Calculations on a neutral Ag interstitial in Au6AgSn in P-6m2 (24-atom cell, from the pure elements) with r2SCAN yield an E_f of 1.85 eV. Calculations on the (11-20) face of AsAuCa in P63mc (11.0 Å thick film) with r2SCAN yield an electron affinity (EA) of 3.30 eV. With PET-OMat-S (machine-learned potential), we obtain for Fe3Ir3Ni in Cmcm (remark: not the ground state) a shear modulus (VRH average) of 93.54 GPa, a Young's modulus (Voigt–Reuss–Hill average) of 230.9 GPa, a largest normal-mode wavenumber at the simulation cell's Brillouin-zone center of 256.0 cm-1, an energy relative to the composition-weighted average of Ir3Ni4 and Ir3Fe4 in their I4/mmm forms of -3.366 meV atom⁻¹, a polycrystalline Poisson's ratio ν (Hill average) of 0.235 and an isotropic aggregate VP of 4.260 km/s. With r2SCAN, we obtain for a two-dimensional (2D) nanosheet of HfMo2O8 an electron affinity (EA) of 5.35 eV. With r2SCAN, we obtain for a thin (010)-oriented layer of ScZn2Zr (~14 Å thick ({110} of the parent cubic lattice), outermost Sc replaced by Lu) a vacuum work function of 3.83 eV. Calculations on the (11-20) face of FSeY in P63/mmc (9.9 Å thick film) with vdW-DF2 yield a calculated minimum vertical band gap of 2.312 eV. With HSE06, we obtain for Al5NiTi in P4/mmm a calculated bandgap energy of 0.00 eV. With r2SCAN, we obtain for Ag2Pd3Sn in Cmmm a mean atomic volume of 16.5 Å^3/atom.